{"compound": "CaPd₄Sn₂", "space_group": "P4₂/mnm, No. 136", "system": "(310) surface", "method": "DFT-r2SCAN", "surface energy σ [J/m2]": 1.00}
{"compound": "FeNi₄", "space_group": "I4/m, No. 87", "system": "(121) surface", "method": "DFT-r2SCAN", "surface energy σ [J/m2]": 2.15}